Crystal & Space group & Case & Functional & Remark & Result \\
\hline
aqueous-phase peracetic acid oxidation of the Si-Ge bond in a Si(GeH3)(OH)F-GeH3 cluster representing SiGe & - & 3 extra explicit H2O, [etchant] = 1 M, multistep oxidation pathway & PBE0-D3(BJ)/SMD//B3LYP-D4 & this method missed its lab check; ωB97M-V's barriers for Ge and SiGe are far above those from measured etch rates & ΔG‡ at 25 °C (maximum rise in G from the reactants or any prior minimum) 54.5 kJ mol⁻¹; base-10 logarithm of the per-bond Eyring rate in s⁻¹ at 25 °C and an etchant concentration of 1 mol L⁻¹ 3.2 \\
Ru(0001), with a full layer of H in fcc hollows & - & Al atom (in a molecule with no bond to the surface; bonded to O and 2 C) of intact adsorbed AlMe2(OiPr), coverage 0.99 per nm² & r2SCAN ΔSCF on r2SCAN+rVV10 geometries & not checked against measurements; at best metastable, as a reacted form is lower; a charge-transfer final state, so the main line may lie higher & core-level Al 2p3/2 binding-energy shift (relative to Al bonded to O and 2 C in gaseous AlMe2(OiPr), after adding the adsorbate-free surface's work function) -1.54 eV; final-state (screening) part of the Al 2p3/2 shift (relative to Al bonded to O and 2 C in gaseous AlMe2(OiPr), after adding the adsorbate-free surface's work function) -1.74 eV \\
formation of neutral [Hg(NO3)(OH)(H2O)2] from [Hg(NO3)(H2O)5]⁺ in aqueous solution with release of H⁺ and 2 H2O & - & ligand, in any protonation state: nitrate & ωB97M-V/C-PCM//B3LYP-D4 with no outer waters and a literature proton hydration energy & the same calculation in ωB97M-V/SMD missed its lab check & acid dissociation exponent at 25 °C -4.7 \\
anatase-phase TiO2 in which 3 P and 1 Li replace Ti atoms in a cell of 16 formula units & - & lowest-energy configuration found, relaxed to zero stress, space group P1, parent anatase axes with a ≤ b, single domain at 0 K and constant strain & r2SCAN+rVV10 with PBEsol's Born charges and ε∞ & this method missed its lab check & large-signal permittivity along a over ±1 MV/cm 31.3; ΔP_a at E = 1 MV/cm (stiffer polarity) 2.66 μC/cm²; volumetric energy density on charging to 1 MV cm⁻¹ in the dielectrically stiffer sense along a 1.31 J/cm³; induced polarization P_ind (1 MV/cm, E ∥ a, softer sense) 2.72 μC/cm²; energy-storage density W at E = 1 MV/cm (E ∥ a, softer sense) 1.35 J/cm³ \\
NNb & P-6m2, #187 & vacancy-mediated tin diffusion, replacing nitrogen, with a nitrogen-site vacancy as its partner & PBEsol on r2SCAN geometries & not checked against measurements; an upper bound; activation energies built on it missed their lab check & migration barrier within the (001) plane 3.66 eV; upper-bound activation energy for migration in three dimensions 4.84 eV; energy of the highest solute–vacancy exchange transition state above the lowest-energy solute–vacancy pair 3.07 eV \\
hydroxylated hexagonal La2O3(0001), with 10.0 OH per nm² & - & C atom (in C5H7O2; bonded to 3 H and C; one of 2 alike) of reacted acetylacetone (enol) (split into C5H7O2 (on La) and H (on O)), coverage 0.83 per nm² & r2SCAN on r2SCAN+rVV10 geometries & one of several forms of this termination; the surface is metastable, as it has a lower form; other products may be lower & initial-state Bader charge of C (no core hole) -0.04 e; spread of the C 1s initial-state shifts across like atoms (highest minus lowest) 0.12 eV \\
amorphous In-Ga-Zn oxide (In:Ga:Zn = 5:1:6) & - & O atom (bonded to 2 In, 1 Ga and 1 Zn; 3.04 Å from the defect) at interstitial H (charge -1; as a hydroxyl; nearest metals Zn at 2.5 Å, Zn at 2.6 Å, Ga at 2.6 Å, Zn at 2.7 Å and Zn at 3.0 Å) & r2SCAN meta-GGA & such values missed their lab check; a learned potential made the glass; it may ionize in a larger cell; metals trap two of the electrons, and in HSE06 such forms are almost never as stable as charge +1; includes a lasting rearrangement of the glass & C_Q (e²qQ/h) of ¹⁷O 2.62 MHz; electric-field-gradient (EFG) asymmetry η 0.53 \\
bilayer van der Waals heterostructure of MgCl2 on PtSe2 with parallel AbC AbC stacking & - & stacking order: bottom → top, anions: uppercase, in-plane lattices: strained to match & rev-vdW-DF2 & not checked against measurements & electrostatic potential step Δφ across the slab (vacuum above minus below) 227.6 mV; interlayer shear mode (SM) frequency for rigid layers 17.4 cm-1; out-of-plane rigid-layer mode frequency 32.6 cm-1 \\
amorphous Ga-Zn oxide (Ga:Zn = 5:1) & - & Ga atom (neighbours O at 1.83, 1.84 and 1.93 Å; H at 1.55 Å; nearest metal Zn at 2.97 Å; 1.55 Å from the defect) at an O vacancy holding one H (charge -1; as H on metal; the missing O was bonded to 3 Ga; nearest metals Ga at 1.6 Å, Ga at 2.1 Å, Ga at 2.2 Å, Zn at 3.2 Å and Ga at 3.6 Å) & HSE06 on r2SCAN geometries & such values missed their lab check; a learned potential made the glass; metals trap two of the electrons & quadrupole interaction constant C_Q of the ⁷¹Ga nucleus -21.9 MHz; electric-field-gradient (EFG) asymmetry η 0.87 \\
the gas-phase protolysis ScCp2Cl + HI → ScCpClI + CpH & - & - & transition-state theory with Eckart tunneling on ωB97M-V//ωB97X-D3(BJ) & this method missed its lab check on rates & log10 k at 100 °C (high-pressure limit, k in cm³ molecule⁻¹ s⁻¹) -17.2; log10 k at 200 °C (high-pressure limit, k in cm³ molecule⁻¹ s⁻¹) -16.5; log10 k at 300 °C (high-pressure limit, k in cm³ molecule⁻¹ s⁻¹) -16.1; log10 k at 400 °C (high-pressure limit, k in cm³ molecule⁻¹ s⁻¹) -15.8 \\
reaction HfCpNCl2* → HfCpCl2* + N* on Hf/N-terminated HfN(100) & - & - & RPBE//rev-vdW-DF2 & the saddle has no imaginary mode on a rigid slab & energy barrier for the surface reaction from the adsorbed initial state 2.04 eV \\
hafnon (HfO4Si) & - & pair made of interstitial hydrogen and an yttrium substitutional on hafnium (H_i–Y_Hf), most stable configuration of each charge state & HSEsol & one charge would lose its carrier to a band; not checked against measurements & (+/0) donor level above the valence band -0.01 eV; ∂(ε(+1/0) − E_VBM)/∂P -4 meV/GPa; linear pressure coefficient of E_CBM − ε(+1/0) 27 meV/GPa \\
amorphous In-Zn oxide (In:Zn = 2:1) & - & O atom (neighbours In at 2.10 Å (which has 5 O), In at 2.11 Å (3 O), In at 2.29 Å (6 O); 2.41 Å from the defect) at an O vacancy (charge 0; the missing O was bonded to 4 In; nearest metals In at 1.7 Å, In at 2.4 Å, In at 2.5 Å, In at 2.8 Å and Zn at 3.7 Å), 1 eV broadening, energy scale calibrated to ZnO's measured peak & r2SCAN with half a core hole & such values missed their lab check; a learned potential made the glass; includes a lasting rearrangement of the glass & O K-edge XANES onset energy at σ = 0.25 Mb 529.60 eV; center of gravity of the O K-edge absorption from 528 to 548 eV 537.74 eV; energy of the 1st of 4 peaks in the oxygen K-edge X-ray absorption spectrum 530.2 eV; energy of the 2nd of 4 peaks in the O K-edge XANES 532.5 eV; photon energy at the 3rd of 4 O K-edge absorption maxima 535.5 eV; O K-edge XAS peak position (4th of 4 peaks) 542.9 eV \\
cubic O3Y2 & Ia-3, #206 & pair made of a germanium substitutional on yttrium and a fluorine substitutional on oxygen (Ge_Y–F_O), most stable configuration of each charge state & DD-r2SCAN & not checked against measurements & relaxation volume in charge state +2 with the Fermi level at the valence band maximum -9.4 Å³; defect relaxation volume in charge state +2 at E_F = E_CBM -0.1 Å³; min. slope of formation energy vs. (001) biaxial tensile strain across orientational variants of the defect, q = +2, E_F = VBM 66 meV/%; maximum dE_f/dε over defect orientations for biaxial tensile strain in the (001) plane, q = +2, E_F at the VBM 105 meV/%; dE_f/dε for uniaxial stress ∥ [110] (ε > 0 in tension, q = +2, E_F = E_VBM, min. over orientations) 5 meV/%; maximum strain derivative of the defect formation energy over orientations, uniaxial tension along [110], charge state +2, Fermi level at the VBM 52 meV/% \\
interstitial O near the interface of SiO2 on Si0.75Ge0.25(110) strained to Si & - & 3.3 Å into the amorphous SiO2 from interface 1, bonded to 2 Si at charge 0, bonded to 2 Si at charge -2 & HISS & one site in one model; shallow levels aren't counted; its rebonding leaves an atom further out short of a bond & equilibrium trap charge state with the Fermi level at E_v of Si0.75Ge0.25 0.00 e; stable defect charge state at E_F = E_C of Si0.75Ge0.25 -1 e \\
O vacancy near the interface of amorphous HfO2 on monolayer MoS2 & - & interface 2, depth 6.1 Å into a-HfO2, 3 hafnium neighbors & HISS & one site in one model; not converged with the cell's size; a lower structure may be missing; the same calculation in HSE06 missed its lab check & disproportionation energy U_eff for 2 D^q → D^(q+1) + D^(q−1), q = +1 -0.49 eV \\